{"compound": "ordered In₀.₅Ga₀.₅S", "space_group": "R3m", "method": "r2SCAN+rVV10", "G-modulus [GPa]": 20, "Young's modulus E [GPa]": 49}
{"compound": "BaNi₂P₄", "space_group": "Fddd", "method": "r²SCAN", "G-modulus [GPa]": 60, "Young's modulus E [GPa]": 151}
{"compound": "NiBi₃", "space_group": "Pnma", "method": "r²SCAN", "G-modulus [GPa]": 9, "Young's modulus E [GPa]": 24}
{"compound": "PbRh₃O₆", "space_group": "Cmcm", "method": "r²SCAN", "G-modulus [GPa]": 42, "Young's modulus E [GPa]": 111}
{"compound": "MgIn₄ON₄", "space_group": "Pmc2₁", "method": "r2SCAN+rVV10", "G-modulus [GPa]": 53, "Young's modulus E [GPa]": 140}
{"compound": "Ta17Se3S4", "space_group": "P4/nmm", "method": "r2SCAN+rVV10", "G-modulus [GPa]": 63, "Young's modulus E [GPa]": 157}
{"compound": "BaPdSnS₄", "space_group": "I4/mcm", "method": "r²SCAN", "G-modulus [GPa]": 12, "Young's modulus E [GPa]": 33}
{"compound": "In₆Ga₆O₁₅(AsO₄)₂", "space_group": "P321", "method": "r2SCAN+rVV10", "G-modulus [GPa]": 58, "Young's modulus E [GPa]": 152}